HfTi2VO8 [P-4m2], (001)-plane biaxial strain: +2.4%; PET-OMat-S (machine-learned potential); atomic volume: 12.5 Å3/atom
Y2GeSiO7 [Cm], +1.5% axial strain in the [001] direction; DFT (PBE); lattice constant a: 6.956 Å; unit cell dimension b: 9.095 Å; cell parameter along the c axis: 4.967 Å; theoretical density: 4.224 g/cm^3; average nearest-neighbour interatomic distance: 1.797 Å; shortest Si–X distance (X in the first shell): 1.646 Å
YCrO3 [Pnma]; WC (remark: not the ground state); magnetization M: 0.60 Bohr magnetons per atom
Si2N2O [Cmc21], +1% uniaxial strain along [001]; GW (G0W0 from PBE); calculated minimum direct energy gap: 7.003 eV
Zn3PSb [Pmm2], under biaxial strain of +2.4% in the (001) plane, other dimensions fixed; DFT (PBEsol) (remark: doubtful); elastic strain energy: 9.398 meV per atom
Li2TaSbO6 [R3]; DFT (PBE); minimum optical phonon frequency ω_min at the Γ point (imaginary modes negative): 154.6 1/cm
MgLaLuSe4 [I4mm]; r2SCAN+rVV10; effective mass of electrons: 0.61 m_e
CuMg4As3 [P-6m2], at a pressure of 6 GPa; DFT (r2SCAN); N(E) within ~0.2 eV of EF: 0.227 states/eV per atom